Crystal; Case; Functional; Remark; Result
clean GaN(10-10) surface; neutral P atom on N's site, 1.32 nm² cell; ωB97M-V//r2SCAN+rVV10; r2SCAN+rVV10 missed its lab check; "surface segregation energy referenced to layer 6, negative if favored -2.35 eV; segregation energy, 6th atomic layer → 2nd atomic layer (negative = favourable) -0.56 eV; 6th-to-3rd-layer segregation energy, negative when segregation is favoured -0.29 eV; E_seg(6→4), negative = favourable -0.04 eV"
clean GaN(10-10) surface; neutral Si atom on Ga's site, 1.32 nm² cell; r2SCAN+rVV10; "this method missed its lab check; the reference has a trapped carrier, so it depends on that one's depth"; "surface segregation energy referenced to layer 6, negative if favored -0.27 eV; segregation energy, 6th atomic layer → 2nd atomic layer (negative = favourable) -1.18 eV; 6th-to-3rd-layer segregation energy, negative when segregation is favoured -0.23 eV; E_seg(6→4), negative = favourable -0.34 eV"
mixed-dimer (2×4) reconstruction of clean InP(001); neutral Zn atom on In's site, 2.77 nm² cell; RPBE//r2SCAN+rVV10; r2SCAN+rVV10 missed its lab check; "surface segregation energy referenced to layer 6, negative if favored -0.08 eV; segregation energy from the sixth atomic layer to the second atomic layer (a fourfold site next to two cations) (negative if favourable) -0.13 eV; segregation energy from the sixth atomic layer to the second atomic layer (a threefold site next to one cation) (negative if favourable) -0.37 eV; E_seg(6→4), negative = favourable -0.07 eV"
Si(110) surface with H termination; neutral As atom on Si's site, 1.25 nm² cell; RPBE//r2SCAN+rVV10; r2SCAN+rVV10 missed its lab check; "surface segregation energy referenced to layer 6, negative if favored 0.42 eV; segregation energy, 6th atomic layer → 2nd atomic layer (negative = favourable) 0.11 eV; 6th-to-3rd-layer segregation energy, negative when segregation is favoured 0.04 eV; E_seg(6→4), negative = favourable 0.00 eV; segregation energy from the sixth atomic layer to the top atomic layer, with that site's H gone to the gas as ½ H2 (negative if favourable) -1.08 eV"
clean InP(001)-2×4 with mixed dimers; neutral Al atom on In's site, 2.77 nm² cell; ωB97M-V//r2SCAN+rVV10; r2SCAN+rVV10 missed its lab check; "surface segregation energy referenced to layer 6, negative if favored 0.95 eV; segregation energy from the sixth atomic layer to the second atomic layer (a fourfold site next to one cation) (negative if favourable) 0.30 eV; segregation energy from the sixth atomic layer to the second atomic layer (a fourfold site next to two cations) (negative if favourable) 0.71 eV; segregation energy from the sixth atomic layer to the second atomic layer (a threefold site next to one cation) (negative if favourable) 0.70 eV; E_seg(6→4), negative = favourable -0.08 eV"
clean GaN(10-10), strained by −3.0% in its plane; neutral Al atom on Ga's site, 1.24 nm² cell; ωB97M-V//r2SCAN+rVV10; r2SCAN+rVV10 missed its lab check; "surface segregation energy referenced to layer 6, negative if favored 0.33 eV; segregation energy, 6th atomic layer → 2nd atomic layer (negative = favourable) -0.09 eV; 6th-to-3rd-layer segregation energy, negative when segregation is favoured 0.02 eV; E_seg(6→4), negative = favourable 0.00 eV"
Si(110) surface with H termination; neutral P atom on Si's site, 1.25 nm² cell; rev-vdW-DF2//r2SCAN+rVV10; r2SCAN+rVV10 missed its lab check; "surface segregation energy referenced to layer 6, negative if favored 0.19 eV; segregation energy, 6th atomic layer → 2nd atomic layer (negative = favourable) 0.05 eV; 6th-to-3rd-layer segregation energy, negative when segregation is favoured 0.02 eV; E_seg(6→4), negative = favourable 0.00 eV; segregation energy from the sixth atomic layer to the top atomic layer, with that site's H gone to the gas as ½ H2 (negative if favourable) -0.83 eV"
Si(110) surface with Cl termination; neutral Ga atom on Si's site, 1.25 nm² cell; rev-vdW-DF2//r2SCAN+rVV10; "r2SCAN+rVV10 missed its lab check; includes the strain of a crowded layer"; "surface segregation energy referenced to layer 6, negative if favored 0.07 eV; segregation energy, 6th atomic layer → 2nd atomic layer (negative = favourable) -0.01 eV; 6th-to-3rd-layer segregation energy, negative when segregation is favoured -0.05 eV; E_seg(6→4), negative = favourable -0.06 eV; segregation energy from the sixth atomic layer to the top atomic layer, with that site's Cl gone to the gas as ½ Cl2 (negative if favourable) 0.98 eV"